- NaIn2GaF6 in Fm-3m: MS1 m_h* (harmonic average over directions) 1.996 m_0
- KAgSbCl6 in C2: GGA-PBEsol polycrystalline shear modulus in the Voigt-Reuss-Hill approximation 4.03 GPa, polycrystalline Young's modulus (Hill) 11.00 GPa, Poisson's ratio (Hill) 0.365, isotropic aggregate V_P 2.527 km/s, S-wave velocity of the polycrystalline material 1.167 km/s, elastic-constant Debye temperature T_D 125.9 K
- RuCu4 in R-3m: HISS V/N 12.3 Å³/atom
- Ga2AlN3 in #156, +2% [0001] uniaxial strain: GGA-PBEsol ΔE vs. the undeformed cell 4.850 meV/atom, uniaxial stress (tension positive) 7.406 GPa
- LaNiGa in #187: optPBE-vdW DOS near E_F (about ±0.2 eV) 0.821 states/eV per atom, average Fermi velocity 4.022 10⁵ m/s
- Pb2Ge2STe3 in #160: r²SCAN minimum optical phonon frequency ω_min at the Γ point (imaginary modes negative) 28.06 1/cm
- Nb4Ni4Si3Ge in #107: MACE-MPA-0 (machine-learned potential) bulk modulus B 201 GPa
- In4Bi3P in #215: GGA-PBEsol polycrystalline shear modulus in the Voigt-Reuss-Hill approximation 15.21 GPa, polycrystalline Young's modulus (Hill) 40.60 GPa, maximum zone-centre vibrational frequency of the computational cell 261.7 1/cm, energy of mixing ΔE_mix (reference states: InP and InBi, both in space group F-43m) 49.70 meV/atom, Poisson's ratio (Hill) 0.334, isotropic aggregate V_P 3.011 km/s
- CdHgZn3Te5 in #160: PET-OMAD-S (machine-learned potential) minimum optical phonon frequency ω_min at the Γ point (imaginary modes negative) 19.50 1/cm
- RuNiGaMg in #47: WC DOS near E_F (about ±0.2 eV) 0.474 states/eV per atom, average Fermi velocity 4.256 10⁵ m/s
- Cu2InScO4 in P2/m: GGA-PBEsol ΔE_f -1.79 eV/atom
- KAlSeTe in #24: GGA-PBEsol m_h* (harmonic average over directions) 0.565 m_0, polycrystalline shear modulus in the Voigt-Reuss-Hill approximation 7.77 GPa, polycrystalline Young's modulus (Hill) 20.94 GPa, Poisson's ratio (Hill) 0.347, isotropic aggregate V_P 3.053 km/s
- ScHfSnN in #187: r²SCAN DOS near E_F (about ±0.2 eV) 0.333 states/eV per atom
- HfNiZn2 in #216: DFT-LDA V/N 13.7 Å³/atom
- AlSn2GeC3N in #6: HISS V/N 13.3 Å³/atom
- PdNiGa2 in #123: RPA@r2SCAN ΔE_f -0.49 eV/atom